* NdN (P63mc): r2SCAN, of the electrons alone, at long wavelengths Δn 0.028, RI 2.612
* CrMg3Li6Ge2O12 (Pm): HSE06, on the structure from r2SCAN+U, of the electrons alone, at long wavelengths Δn 0.039, RI 1.692
* VCoCa2O6 (P21/c): r2SCAN+U, of the electrons alone, at long wavelengths Δn 0.022, RI 2.809
* Ca7C3N6F8 (R-3m): r2SCANh, of the electrons alone, at long wavelengths Δn 0.158, RI 1.585